{"compound": "YBaTe₂", "space_group": "P6₃/mmc", "method": "r²SCAN", "net magnetic moment μ [μB per atom]": 0.00}
{"compound": "Rh₆MoLi", "space_group": "P6̄m2", "method": "r²SCAN", "net magnetic moment μ [μB per atom]": 0.00}